Calculated properties

Si at a Σ = 11 (332)[1-10] symmetric tilt GB in body-centred cubic W (solute swapped for a W atom 1.9 Å from the plane of the boundary, one per 0.94 nm² of boundary area) was studied in r2SCAN meta-GGA (remark: this method missed its lab check), where its segregation energy ΔE_seg from a bulk W substitutional site (negative if bound) equals -0.93 eV.